Calculated properties

HISS predicts that the (101) surface of Bi2SnGa2 in I4/mmm (d_slab = 7.5 Å) (remark: doubtful: it includes the strain energy of another functional's geometry) has a surface energy per unit area of 0.26 J m-2.

BEEF-vdW predicts that the (001) surface of Ag2Pd in Pnma (d_slab = 9.1 Å) (remark: doubtful: it includes the strain energy of another functional's geometry) has a surface energy per unit area of 0.94 J m-2.

DFT-PBEsol gives the (10-10) surface of NiMn5 in P-62m (d_slab = 7.4 Å) (remark: doubtful) a surface energy per unit area of 3.27 J m-2.

DFT-PBEsol gives the (110) surface of CsCl-type CdDy (d_slab = 13.1 Å) a surface energy per unit area of 0.72 J m-2.

DFT (r2SCAN) gives the (110) surface of Ir2RuW3 in P4/mmm (d_slab = 7.8 Å) a surface energy per unit area of 3.60 J m-2.

DFT (r2SCAN) predicts that the (010) surface of CuLa6Se5 in C2/m (d_slab = 6.4 Å) has a surface energy per unit area of 0.90 J m-2.

DFT-PBEsol predicts that the (010) surface of Sn5PbTe6 in C2/m (d_slab = 20.1 Å) has a surface energy per unit area of 0.38 J m-2.

DFT (LDA) gives the (100) surface of Sn2InAu8 in C2/m (d_slab = 7.4 Å) (remark: doubtful: it includes the strain energy of another functional's geometry) a surface energy per unit area of 1.03 J m-2.

hybrid DFT (HSE06) predicts that the (010) surface of IrFe5 in Cmmm (d_slab = 4.3 Å) (remark: doubtful: it includes the strain energy of another functional's geometry) has a surface energy per unit area of 2.06 J m-2.

DFT-PBEsol gives the (11-20) surface of Cu2AsCl in P3m1 (d_slab = 8.3 Å) a surface energy per unit area of 0.19 J m-2.

PET-MAD-S 1.6 (machine-learned potential) gives the (001) surface of LaAu in Pnma (11.8 Å film) a surface energy per unit area of 1.06 J m-2.

DFT (LDA) predicts that the (311) surface of Cu3Au-type Ir3Ta (d_slab = 4.7 Å) (remark: doubtful: it includes the strain energy of another functional's geometry) has a surface energy per unit area of 4.03 J m-2.